PBEsol gives Sn2CoCe2La4 (#38) (remark: doubtful: the cell and its end members may not have kept one structure) an excess enthalpy over a mechanical mixture of P-62m La6CoSn2 and P-62m Ce6CoSn2 of 61.33 meV atom⁻¹.